Within optB88-vdW, RuIr7 (space group Fm-3m) (remark: doubtful: it includes the strain energy of another functional's geometry) is found to have a formation energy per atom of -0.01 eV/atom.

CdHg3S2Te2 (space group Amm2) was studied in HSE06, where its formation energy per atom equals -0.33 eV/atom.

In2GaAlS4 (space group I-4) was studied in r²SCAN, where its formation energy per atom equals -0.76 eV/atom.

PdNiTe4 (space group P2/m) was studied in LDA, where its formation energy per atom equals -0.32 eV/atom.

Within r²SCAN+SOC, Cd3Zn4S6Se (space group R3m) (remark: doubtful: it includes the strain energy of another functional's geometry) is found to have a formation energy per atom of -0.87 eV/atom.

Within MS2, Sr2Zn2GeSn (space group P-6m2) (remark: doubtful: it includes the strain energy of another functional's geometry) is found to have a formation energy per atom of -0.51 eV/atom.

Within r²SCAN, Al4N3Sb (space group Pm) is found to have a formation energy per atom of -0.83 eV/atom.

Within r²SCAN+D3(BJ)-ATM+SOC, TaW2Mo (space group Immm) is found to have a formation energy per atom of -0.12 eV/atom.